Simulation summary

amorphous-phase InGaZnO4, O atom (bonded to 3 In and 1 Zn; 3.56 Å from the defect) at interstitial H (charge -1; as a hydroxyl; nearest metals Ga at 2.6 Å, Zn at 2.6 Å, Zn at 2.7 Å, In at 3.0 Å and Ga at 3.2 Å) by DFT-r2SCAN (remark: not checked against measurements; a learned potential made the glass; it may ionize in a larger cell; metals trap two of the electrons, and in HSE06 such forms are almost never as stable as charge +1; includes a lasting rearrangement of the glass; without the cell's charged background, about 0.2 eV higher per unit of positive charge; with the core hole its sign may differ) -> O 1s BE shift (initial state only) vs. mean O BE of the defect-free film -0.56 eV, initial-state O 1s core-level binding energy shift relative to the same atom in the defect-free structure -0.26 eV